Crystal & Symmetry & Functional & Result \\
\hline
Cs4Pb2Sn3 & P21 & DFT (r2SCAN) & calculated band gap 0.9 eV \\
Cu$_{2}$AgNaSe$_{2}$ & P4mm, tetragonal & DFT (r2SCAN) & formation energy -0.4 eV per atom \\
SnPt$_{2}$Y & P6$_{3}$/mmc, hexagonal & r²SCAN+rVV10 & formation energy -1.1 eV per atom \\
Ni$_{6}$CoMo & P6$_{3}$/mmc, hexagonal & DFT (r2SCAN) & volume 11 Å³ per atom \\
BeU$_{2}$ & P6/mmm, hexagonal & DFT (r2SCAN) & bulk modulus 177 GPa \\
CdMg$_{2}$Sb$_{2}$ & Cm, monoclinic & r²SCAN+rVV10 & formation energy -0.3 eV per atom \\
LuNaSe$_{2}$ & R$\bar{3}$m, rhombohedral & DFT (r2SCAN) & electronic permittivity by r2SCAN 5.43 \\
Ba3SrTa2O9 & P63/m & DFT (r2SCAN) & net magnetic moment 0.0 μB per atom \\